Simulation summary

At the a fit to the RPA's screening (on r2SCAN's bands) level, Na₃LiO₂ (space group Ibam) shows a range-separation parameter of the model dielectric function of 1.22 Å⁻¹.
According to a fit to the RPA's screening (on r2SCAN's bands), MgZn₃TeS₃ (space group P3m1) has a range-separation parameter of the model dielectric function of 1.22 Å⁻¹.
At the a fit to the RPA's screening (on r2SCAN's bands) level, B1 CaPo shows a range-separation parameter of the model dielectric function of 1.15 Å⁻¹.
According to a fit to the RPA's screening (on r2SCAN's bands), HgAl₂F₆ (space group Fd3̄m) has a range-separation parameter of the model dielectric function of 1.35 Å⁻¹.
According to a fit to the RPA's screening (on r2SCAN's bands), Ca₃CdZnAs₂S₂ (space group R3m) has a range-separation parameter of the model dielectric function of 1.24 Å⁻¹.
At the a fit to the RPA's screening (on r2SCAN's bands) level, Ba₂SiS₄ (space group P2₁/m) shows a range-separation parameter of the model dielectric function of 1.26 Å⁻¹.
According to a fit to the RPA's screening (on r2SCAN's bands), Ac₄O₅S (space group P3̄m1) has a range-separation parameter of the model dielectric function of 1.38 Å⁻¹.
According to a fit to the RPA's screening (on r2SCAN's bands), Ba₅SrMg₂Si₄O₁₆ (space group P3m1) has a range-separation parameter of the model dielectric function of 1.41 Å⁻¹.
According to a fit to the RPA's screening (on r2SCAN's bands), RaHfSe₃ (space group C2/m) has a range-separation parameter of the model dielectric function of 1.20 Å⁻¹.
According to a fit to the RPA's screening (on r2SCAN's bands), GaAl₃Te₅ (space group R32) has a range-separation parameter of the model dielectric function of 1.14 Å⁻¹.
At the a fit to the RPA's screening (on r2SCAN's bands) level, In2GeTe6 (space group C2/c) shows a range-separation parameter of the model dielectric function of 1.09 Å⁻¹.
According to a fit to the RPA's screening (on r2SCAN's bands), foordite SnNb₂O₆ has a range-separation parameter of the model dielectric function of 1.36 Å⁻¹.
At the a fit to the RPA's screening (on r2SCAN's bands) level, Sr₃As₄ (space group Fdd2) shows a range-separation parameter of the model dielectric function of 1.18 Å⁻¹.
According to a fit to the RPA's screening (on r2SCAN's bands), BiAsO₄ (space group P2₁/m) has a range-separation parameter of the model dielectric function of 1.32 Å⁻¹.
According to a fit to the RPA's screening (on r2SCAN's bands), V₂W₂O₁₁ (space group C2/m) has a range-separation parameter of the model dielectric function of 1.29 Å⁻¹.
At the a fit to the RPA's screening (on r2SCAN's bands) level, Be₁₅Al₄O₂₁ (space group Cm) shows a range-separation parameter of the model dielectric function of 1.51 Å⁻¹.
At the a fit to the RPA's screening (on r2SCAN's bands) level, LaNb₃O₆ (space group P6₃22) shows a range-separation parameter of the model dielectric function of 1.37 Å⁻¹.
At the a fit to the RPA's screening (on r2SCAN's bands) level, Tl3MgCdTa3O14 (space group R-3m) shows a range-separation parameter of the model dielectric function of 1.36 Å⁻¹.
According to a fit to the RPA's screening (on r2SCAN's bands), (AsH₃)(As₄S₄) (space group P1) has a range-separation parameter of the model dielectric function of 1.16 Å⁻¹.
According to a fit to the RPA's screening (on r2SCAN's bands), monazite-type SrSeO₄ has a range-separation parameter of the model dielectric function of 1.40 Å⁻¹.
At the a fit to the RPA's screening (on r2SCAN's bands) level, HgBeF₄ (space group I4₁/amd) shows a range-separation parameter of the model dielectric function of 1.41 Å⁻¹.
At the a fit to the RPA's screening (on r2SCAN's bands) level, Cu₂BeSiTe₄ (space group I4̄2m) shows a range-separation parameter of the model dielectric function of 1.20 Å⁻¹.
At the a fit to the RPA's screening (on r2SCAN's bands) level, AlAsO₄ (space group P3₁21) shows a range-separation parameter of the model dielectric function of 1.35 Å⁻¹.
At the a fit to the RPA's screening (on r2SCAN's bands) level, NaSbTe₂ (space group Fd3̄m) shows a range-separation parameter of the model dielectric function of 1.12 Å⁻¹.
According to a fit to the RPA's screening (on r2SCAN's bands), GaAl₃O₆ (space group R3) has a range-separation parameter of the model dielectric function of 1.51 Å⁻¹.
At the a fit to the RPA's screening (on r2SCAN's bands) level, La2MgSiO6 (space group R-3) shows a range-separation parameter of the model dielectric function of 1.50 Å⁻¹.
According to a fit to the RPA's screening (on r2SCAN's bands), V₂O₅ (space group C2/m) has a range-separation parameter of the model dielectric function of 1.27 Å⁻¹.
At the a fit to the RPA's screening (on r2SCAN's bands) level, W₃TeS₅ (space group Cm) shows a range-separation parameter of the model dielectric function of 1.34 Å⁻¹.
According to a fit to the RPA's screening (on r2SCAN's bands), InAl₂N₃ (space group Cmc2₁) has a range-separation parameter of the model dielectric function of 1.38 Å⁻¹.
According to a fit to the RPA's screening (on r2SCAN's bands), TlGa₁₁As₁₂ (space group P3m1) has a range-separation parameter of the model dielectric function of 1.18 Å⁻¹.
According to a fit to the RPA's screening (on r2SCAN's bands), NaBe₂AlO₄ (space group R3̄m) has a range-separation parameter of the model dielectric function of 1.49 Å⁻¹.
According to a fit to the RPA's screening (on r2SCAN's bands), CdIn₂GeN₄ (space group Pmn2₁) has a range-separation parameter of the model dielectric function of 1.34 Å⁻¹.